Computed values

ScV2 (I4/mmm) / DFT (r2SCAN) / V quadrupolar coupling constant CQ (absolute value): 4.17 MHz / V NQR frequency ν_NQR (highest line): 0.893 MHz